Sn replacing Nb in cubic ZrNbMoIr in F-43m, cubic (25% Sn) was studied in WC, where its electronic DOS in a window of about ±0.4 eV centered on the Fermi energy equals 0.454 states/eV per atom.
Within HSE, monoclinic ScHf₂Co₄Si₄ in C2/m, monoclinic is found to have an electronic DOS in a window of about ±0.4 eV centered on the Fermi energy of 0.405 states/eV per atom.
tetragonal Y₂Ni₄CuAs₃ in P-4m2, tetragonal was studied in HISS, where its electronic DOS in a window of about ±0.4 eV centered on the Fermi energy equals 0.305 states/eV per atom.
A neutral Zr-site vacancy in rhombohedral Hf₃ZrTiN₅ in R3m, rhombohedral (40-atom cell) was studied in r²SCAN, where its electronic DOS in a window of about ±0.4 eV centered on the Fermi energy equals 0.287 states/eV per atom.